Crystal	Case	Functional	Remark	Mean reaction energy (from zero up to this coverage) [eV]
initially bare α-Al2O3(1-102), after replacing 4.1 O per nm² by 2 F each	reaction O(surface) + F2(g) → 2 F(surface) + 1/2 O2(g), 1.22 nm² cell	rev-vdW-DF2//r2SCAN+rVV10	not checked against measurements; a rebuilt layer, which a real surface needn't reach	-5.07